ωB97X-D3(BJ) gives the transition state of the gas-phase silylation Rh(acac)(cod) + SiHCl3 → Rh(SiCl3)(cod) + Hacac (singlet path, step 2 of 2; Hacac: acetylacetone (enol), acac: acetylacetonate, cod: 1,5-cyclooctadiene) a Rh-O distance (bond that the reaction breaks) of 2.00 Å, a Rh-O Mayer bond order (bond that the reaction breaks) of 0.46, a H-Si distance (bond that the reaction breaks) of 2.35 Å, a H-Si Mayer bond order (bond that the reaction breaks) of 0.11, a Rh-Si distance (bond that the reaction forms) of 2.23 Å and a Rh-Si Mayer bond order (bond that the reaction forms) of 0.96.
ωB97X-D3(BJ) predicts that an intermediate of the gas-phase ligand exchange Rh(acac)(cod) + AlCl3 → Rh(cod)Cl + Al(acac)Cl2 (singlet, with both the old and the new bonds; acac: acetylacetonate, cod: 1,5-cyclooctadiene) has a Rh-O distance (bond that the reaction breaks) of 2.18 Å, a Rh-O Mayer bond order (bond that the reaction breaks) of 0.11, a Al-Cl distance (bond that the reaction breaks) of 2.40 Å, a Al-Cl Mayer bond order (bond that the reaction breaks) of 0.50, a Rh-Cl distance (bond that the reaction forms) of 2.36 Å and a Rh-Cl Mayer bond order (bond that the reaction forms) of 0.64.